Simulation summary

RPBE//rev-vdW-DF2 predicts that the reaction Ir(cyclo[CH2CHCHCHCHCH])(MeCp)* → Ir(MeCp)* + cyclo[CH2CHCHCHCHCH]* on Ir(211) (remark: this method puts whole depositions too far uphill; a pose with a barely broken bond is lower) has a ΔE_r (each adsorbed species calculated separately) of -0.98 eV.
RPBE//rev-vdW-DF2 gives the reaction Mo(C6H6)2* → Mo(cyclo[CCHCHCHCHCH])(C6H6)* + H* on Mo(111) (remark: this method puts whole depositions too far uphill) a ΔE_r (each adsorbed species calculated separately) of -2.92 eV.
r2SCAN+rVV10//rev-vdW-DF2 predicts that the reaction Rh(cod)* → Rh(cyclo[CCH2CH2CHCHCH2CH2CH])* + H* on Rh(211) (cod: 1,5-cyclooctadiene) (remark: this method puts whole depositions too far uphill; the slab's lower magnetic state isn't used) has a ΔE_r (each adsorbed species calculated separately) of -0.29 eV.
RPBE//rev-vdW-DF2 gives the bond-breaking step that turns adsorbed CH3OH into adsorbed CH3O plus hydrogen adatom on Al/Co-terminated CoAl(110) (remark: not checked against measurements) a ΔE_r (each adsorbed species calculated separately) of -0.87 eV.